Simulation summary

Task: estimate the HSE06 result for SrPt2ZnAl (#119).
Answer: bulk modulus 94 GPa

Q: What does PBEsol give for La2GaSi2Ge (P-6m2)?
A: The bulk modulus is 79 GPa.

Task: estimate the MACE-MPA-0 (machine-learned potential) result for Au2SbTe (#187).
Answer: bulk modulus 89 GPa

Q: What does PET-MAD-S 1.6 (machine-learned potential) give for Sn4SSe2Te (P2/m)?
A: The bulk modulus is 47 GPa.

Q: What does PBEsol give for Ga6P2AsSb3 (#156)?
A: The bulk modulus is 62 GPa.

Q: What does PET-OMat-S (machine-learned potential) give for ScAsSe (#139)?
A: The bulk modulus is 78 GPa.

Q: What does SOGGA give for Mg7Ga (#225)?
A: The bulk modulus is 41 GPa.

Q: What does HSE06 give for FePt2Pd (P4/mmm) (remark: not the ground state)?
A: The bulk modulus is 213 GPa.

Task: estimate the PBEsol result for Sc2MgSi2 (#127).
Answer: bulk modulus 91 GPa

Q: What does PBEsol give for CrGeN2 (#194)?
A: The bulk modulus is 209 GPa.

Task: estimate the r2SCAN result for ScVB4 (#191).
Answer: bulk modulus 239 GPa

Q: What does MACE-MPA-0 (machine-learned potential) give for Be3Mn3Se4Te2 (#156) (remark: not the ground state)?
A: The bulk modulus is 45 GPa.

Task: estimate the PET-OMat-S (machine-learned potential) result for In2AlP2As (#119).
Answer: bulk modulus 62 GPa

Q: What does PET-OMAD-S (machine-learned potential) give for Ca3InO (Pm-3m)?
A: The bulk modulus is 52 GPa.

Task: estimate the PBEsol result for NaAuTe (F-43m).
Answer: bulk modulus 53 GPa

Q: What does PET-OMat-S (machine-learned potential) give for MoCo2 (#71)?
A: The bulk modulus is 220 GPa.

Q: What does PET-OMAD-S (machine-learned potential) give for CaInSe2 (P4/mmm)?
A: The bulk modulus is 50 GPa.

Task: estimate the PBEsol result for PdCuZnAl (#216).
Answer: bulk modulus 152 GPa

Q: What does PBEsol give for Ir3Ni2 (#12)?
A: The bulk modulus is 327 GPa.

Q: What does PBEsol give for Sr2As2O2TeSe2 (C2/m)?
A: The bulk modulus is 32 GPa.

Task: estimate the MACE-MPA-0 (machine-learned potential) result for SrPdNiZn (#160).
Answer: bulk modulus 53 GPa

Task: estimate the PET-OMat-S (machine-learned potential) result for Ba2NiAuAs2 (#187).
Answer: bulk modulus 58 GPa

Task: estimate the PBEsol result for MgIn2SnN4 (#121).
Answer: bulk modulus 131 GPa

Task: estimate the PET-MAD-S 1.6 (machine-learned potential) result for MoTa4NbC6 (#156).
Answer: bulk modulus 261 GPa